corundum-type gallium sesquioxide, -1% axial strain in the [0001] direction; AM05; calculated band gap 2.82 eV [experimental value: unstrained Ga2O3 (α, corundum, R-3c): band gap = 5.1 eV]
hexagonal dirubidium telluride (Rb2Te) [P6_3/mmc]; DFT-LDA; mean electron effective mass 0.21 electron masses